Q: What does ωB97M-V//r2SCAN+rVV10 give for CF on amorphous SiO2 with 4.1 OH/nm² (adsorbed as the whole molecule, 0.69 per square nanometre) (remark: the same calculation in r2SCAN+rVV10 missed its lab check; one small patch, and a learned potential made the glass; the surface is metastable, as it has a lower form; at best metastable, as a reacted form is lower in r2SCAN+rVV10)?
A: The adsorption energy (negative if bound) is -0.26 eV.

Q: What does RPBE//rev-vdW-DF2 give for AlI adsorbed on the Mo(111) surface (remark: the same calculation in rev-vdW-DF2 missed its lab check)?
A: The adsorption energy (negative if bound) is -3.29 eV and the formation energy (against Al(s), HI(g) and H2(g)) is -2.88 eV.

Task: estimate the HSE06-D3//r2SCAN+rVV10 result for HCHO adsorbed on Si(111), with one H on each top Si atom (coverage 0.87 per nm², intact) (remark: not checked against measurements).
Answer: adsorption energy (negative if bound) -0.17 eV

Q: What does RPBE//rev-vdW-DF2 give for SiH3CH3 adsorbed on Si-terminated ZrSi2(021) (axes c < a < b) (remark: the same calculation in rev-vdW-DF2 missed its lab check)?
A: The adsorption energy (negative if bound) is 0.13 eV and the formation energy (against CH4(g), SiH4(g) and H2(g)) is 0.45 eV.

Task: estimate the r2SCAN+rVV10//rev-vdW-DF2 result for TiCl3 on the Si/Ti-terminated C54 TiSi2(131) surface (a < b < c setting) (remark: the same calculation in rev-vdW-DF2 missed its lab check).
Answer: adsorption energy (negative if bound) -4.48 eV and formation energy (against Ti(s), HCl(g) and H2(g)) -7.52 eV

Q: What does r2SCAN+rVV10 give for MoO2Cl2 on a free-standing WSe2 monolayer (adsorbed as the whole molecule, 0.66 per square nanometre) (remark: not checked against measurements)?
A: The adsorption energy (negative if bound) is -0.43 eV.

Q: What does r2SCAN+rVV10 give for TaCl5 on fluorinated α-Al2O3(0001), bridging F density 15.3 × 10¹⁴ cm⁻² (adsorbed as the whole molecule, 0.73 per square nanometre) (remark: not checked against measurements)?
A: The adsorption energy (negative if bound) is -0.38 eV.

Q: What does r2SCAN+rVV10 give for SiMe2(NMe2)2 adsorbed on Co(0001), with a full layer of H in fcc hollows (adsorbed as the whole molecule, 1.19 per square nanometre) (remark: not checked against measurements; at best metastable, as a reacted form is lower in r2SCAN+rVV10)?
A: The adsorption energy (negative if bound) is -0.66 eV.

Q: What does RPBE-D3//r2SCAN+rVV10 give for MeSH adsorbed on a free monolayer of MoS2 (adsorbed as the whole molecule, 0.72 per square nanometre) (remark: not checked against measurements)?
A: The adsorption energy (negative if bound) is -0.29 eV.

Q: What does HSE06-D3//r2SCAN+rVV10 give for BuOH adsorbed on bare α-MoO3(010) (adsorbed as the whole molecule, 0.77 per square nanometre)?
A: The adsorption energy (negative if bound) is -0.44 eV.

Task: estimate the optB88-vdW//rev-vdW-DF2 result for Al/Sc-terminated Al3Sc(111) with adsorbed Al(C2H5)Cl2 (remark: the same calculation in rev-vdW-DF2 missed its lab check).
Answer: adsorption energy (negative if bound) -1.86 eV and formation energy (against Al(s), CH4(g), HCl(g) and H2(g)) -2.86 eV

Q: What does RPA@PBEsol//r2SCAN+rVV10 give for adsorption of TiCl4 on fluorinated anatase TiO2(101) bearing 5.2 terminal and 5.2 bridging F per nm² (adsorbed as the whole molecule, 0.86 per square nanometre) (remark: not checked against measurements)?
A: The adsorption energy (negative if bound) is -0.33 eV.

Q: What does vdW-DF2 give for SiH3 on an otherwise clean Cu(111) surface (adsorbed as the whole molecule, 1.14 per square nanometre) (remark: the same calculation in r2SCAN+rVV10 missed its lab check)?
A: The adsorption energy (negative if bound) is -1.58 eV.

Q: What does vdW-DF2 give for HfCp(NMe2)3 adsorbed on bare RuAl(110) (coverage 1.00 per nm², intact) (remark: the same calculation in r2SCAN+rVV10 missed its lab check; partly dissociated, with a bond stretched by over 18%; at best metastable, as a reacted form is lower in r2SCAN+rVV10)?
A: The adsorption energy (negative if bound) is -0.60 eV.

Task: estimate the RPBE//rev-vdW-DF2 result for H2O* on O-precovered Ru(0001), 7.9 O nm⁻² (supercell area of 1.02 nm²) (remark: the same calculation in rev-vdW-DF2 missed its lab check on clean surfaces).
Answer: adsorption energy (negative if bound) -0.26 eV and change in adsorption energy from the clean surface (positive if weaker) -0.09 eV

Q: What does RPBE//rev-vdW-DF2 give for CO adsorbed on Rh(111) precovered with 4.0 N per nm² (1.01 nm² cell) (remark: the same calculation in rev-vdW-DF2 missed its lab check on clean surfaces)?
A: The adsorption energy (negative if bound) is -1.44 eV and the change in adsorption energy from the clean surface (positive if weaker) is 0.15 eV.

Q: What does HSE06-D3//r2SCAN+rVV10 give for In(NMe2)3 adsorbed on hydroxylated β-Ga2O3(010), with 5.8 terminal OH and 5.8 bridging OH per nm² (coverage 0.73 per nm², intact) (remark: not checked against measurements; counts from the monomer, though the vapour can be largely dimers; at best metastable, as a reacted form is lower in r2SCAN+rVV10; a bond of the surface opens)?
A: The adsorption energy (negative if bound) is -2.45 eV.

Q: What does optB88-vdW//rev-vdW-DF2 give for CH3CH2OH* on F-precovered Ir(111), 11.6 F nm⁻² (supercell area of 1.03 nm²) (remark: the same calculation in rev-vdW-DF2 missed its lab check on clean surfaces)?
A: The adsorption energy (negative if bound) is -2.25 eV and the change in adsorption energy from the clean surface (positive if weaker) is -1.42 eV.

Q: What does HSE06-D3//r2SCAN+rVV10 give for the TiCl4/Si0.5Ge0.5(100) adsorption system, clean p(2×2) substrate with buckled dimers (adsorbed as the whole molecule, 0.82 per square nanometre) (remark: the same calculation in r2SCAN+rVV10 missed its lab check; partly dissociated, with a bond stretched by over 18%; one random arrangement of the alloy; at best metastable, as a reacted form is lower in r2SCAN+rVV10)?
A: The adsorption energy (negative if bound) is -2.10 eV.

Q: What does ωB97M-V//r2SCAN+rVV10 give for TiCl4 on AlN(10-10) with full NH2 coverage of the top Al atoms and full H coverage of the top N atoms (one per atom) (adsorbed as the whole molecule, 1.08 per square nanometre) (remark: not checked against measurements)?
A: The adsorption energy (negative if bound) is -1.80 eV.

Task: estimate the vdW-DF2 result for butanal adsorbed on TiN(111), with a full layer of O in the places of the next N, and H on one O in three (adsorbed as the whole molecule, 1.08 per square nanometre) (remark: not checked against measurements; an idealized termination; at best metastable, as a reacted form is lower in r2SCAN+rVV10).
Answer: adsorption energy (negative if bound) -0.68 eV

Task: estimate the ωB97M-V//r2SCAN+rVV10 result for NH3 over fluorinated rutile GeO2(110) bearing F at 5.6 nm⁻² in terminal and 5.6 nm⁻² in bridging sites (adsorbed as the whole molecule, 0.93 per square nanometre) (remark: not checked against measurements; depends on the slab's thickness).
Answer: adsorption energy (negative if bound) -0.34 eV

Task: estimate the RPBE//rev-vdW-DF2 result for Si2H6 adsorbate on Mo3Si(110), Si-terminated (remark: the same calculation in rev-vdW-DF2 missed its lab check; an adsorbate has partly split).
Answer: adsorption energy (negative if bound) -0.82 eV and formation energy (against SiH4(g) and H2(g)) -0.70 eV

Task: estimate the r2SCAN+rVV10 result for adsorbed C2H4 on β-Si3N4(0001) terminated with 6.0 F plus 6.0 NH per nm² (adsorbed as the whole molecule, 0.67 per square nanometre) (remark: not checked against measurements).
Answer: adsorption energy (negative if bound) -0.28 eV

Q: What does ωB97M-V//r2SCAN+rVV10 give for fluorine adatom on germanium (110) whose top-layer atoms each carry one hydrogen atom (adsorbate loading of 0.74 per nm²) (remark: not checked against measurements; at best metastable, as a reacted form is lower in r2SCAN+rVV10; a bond of the surface opens)?
A: The adsorption energy (negative if bound) is -2.68 eV and the adsorption energy (against half a free F2 molecule) is -1.86 eV.

Q: What does rev-vdW-DF2//r2SCAN+rVV10 give for ZnMe2 adsorbed on hydroxylated monoclinic ZrO2(-111), with 4.5 bridging OH per nm² (adsorbed as the whole molecule, 0.75 per square nanometre) (remark: not checked against measurements; a bond of the surface opens)?
A: The adsorption energy (negative if bound) is -0.89 eV.

Task: estimate the vdW-DF2 result for NiCp2 adsorbed on bare NiSi(010), in the setting Pnma, whose b is the shortest axis (adsorbed as the whole molecule, 0.89 per square nanometre) (remark: not checked against measurements; partly dissociated, with a bond stretched by over 18%; the thin slab distorts; the surface is metastable, as it has a lower form).
Answer: adsorption energy (negative if bound) -1.22 eV

Q: What does RPBE-D3//r2SCAN+rVV10 give for Hf(NMe2)4 adsorbed on bare monoclinic HfO2(001) (adsorbed as the whole molecule, 0.95 per square nanometre) (remark: not checked against measurements; partly dissociated, with a bond stretched by over 18%; the clean slab may have lower forms)?
A: The adsorption energy (negative if bound) is -4.27 eV.

Q: What does ωB97M-V//r2SCAN+rVV10 give for atomic O adsorbed on bare diamond(100), with symmetric dimers (2×1) (adsorbate loading of 0.99 per nm²) (remark: the same calculation in r2SCAN+rVV10 missed its lab check)?
A: The adsorption energy (negative if bound) is -4.92 eV and the adsorption energy (against half a free O2 molecule) is -2.24 eV.

Q: What does optB88-vdW//rev-vdW-DF2 give for AlH3(N(CH3)3) adsorbed on Al/Ni-terminated NiAl(110) precovered with 3.7 (Cp) per nm² (1.64 nm² cell) (remark: the same calculation in rev-vdW-DF2 missed its lab check on clean surfaces)?
A: The adsorption energy (negative if bound) is -0.99 eV.

Task: estimate the RPBE-D3//r2SCAN+rVV10 result for MoO2Cl2 adsorbate on bixbyite In2O3(111) bearing 3.4 bridging F per nm² from fluorination (adsorbed as the whole molecule, 0.56 per square nanometre) (remark: not checked against measurements; a bond of the surface opens).
Answer: adsorption energy (negative if bound) -0.99 eV

Q: What does r2SCAN+rVV10 give for acetic acid adsorbed on bare θ-TaN(0001), ending in Ta (adsorbed as the whole molecule, 1.12 per square nanometre) (remark: this method missed its lab check; the surface is metastable, as it has a lower form; at best metastable, as a reacted form is lower in r2SCAN+rVV10)?
A: The adsorption energy (negative if bound) is -2.85 eV.